DFT results

amorphous mixed oxide of indium, gallium and zinc in the atomic proportions 2:1:1, nearest metal to an H on metal at an O vacancy holding one H (charge +1) by HSE06 on r²SCAN geometries (remark: such values missed their lab check; a learned potential made the glass) => size of the quadrupole coupling C_Q of ⁷¹Ga (mean over 8 sites where that is Ga) 19.3 MHz, size of the quadrupole coupling C_Q of ⁷¹Ga (lowest of 8 sites where that is Ga) 6.3 MHz, size of the quadrupole coupling C_Q of ⁷¹Ga (highest of 8 sites where that is Ga) 27.5 MHz, scatter (1σ) of the size of the quadrupole coupling C_Q of ⁷¹Ga (over 8 sites where that is Ga) 6.6 MHz
amorphous mixed oxide of indium, gallium and zinc in the atomic proportions 10:1:1, metal with a share of the trapped electrons at an O vacancy holding one H (charge -1; with two electrons trapped on metals) by HSE06 on r²SCAN geometries (remark: such values missed their lab check; a learned potential made the glass; most sites may ionize in a larger cell; some sites aren't minima in HSE06; some sites include a lasting rearrangement of the glass; most sites are probably less stable than at charge +1) => size of the quadrupole coupling C_Q of ⁷¹Ga (mean over 7 sites where that is Ga) 21.3 MHz, size of the quadrupole coupling C_Q of ⁷¹Ga (lowest of 7 sites where that is Ga) 13.1 MHz, size of the quadrupole coupling C_Q of ⁷¹Ga (highest of 7 sites where that is Ga) 53.3 MHz, scatter (1σ) of the size of the quadrupole coupling C_Q of ⁷¹Ga (over 7 sites where that is Ga) 14.2 MHz